Computed values

gas-phase silylation Ir(acac)(CO)2 + SiH4 → Ir(SiH3)(CO)2 + Hacac, Hacac: acetylacetone (enol), acac: acetylacetonate by ωB97X-D3(BJ) => newly formed Ir–Si bond distance in product 1 2.30 Å, Mayer bond order of the new Ir-Si bond in the first product 1.12, Hirshfeld charge of Ir in the first product -0.03 e, H–O internuclear separation for the new bond in the second-listed product 1.01 Å, second-product Mayer bond order for the newly created H–O bond 0.86
silyl-transfer reaction IrCl3 + SiH4 → Ir(SiH3)Cl2 + HCl in the gas phase by ωB97X-D3(BJ) => newly formed Ir–Si bond distance in product 1 2.34 Å, Mayer bond order of the new Ir-Si bond in the first product 1.03, Hirshfeld charge of Ir in the first product 0.16 e, H–Cl internuclear separation for the new bond in the second-listed product 1.28 Å, second-product Mayer bond order for the newly created H–Cl bond 0.99